* Al/Ir(110) (single adatom): transition-state theory on PBEsol (remark: the same calculation in r2SCAN+rVV10 missed its lab check on barriers) k<sub>hop</sub>,2 per path, second-easiest direction (T = 25 °C) 3e-11 s⁻¹, k<sub>hop</sub>,2 per path, second-easiest direction (T = 100 °C) 1.3e-06 s⁻¹, k<sub>hop</sub>,2 per path, second-easiest direction (T = 250 °C) 0.26 s⁻¹, k<sub>hop</sub>,2 per path, second-easiest direction (T = 400 °C) 230 s⁻¹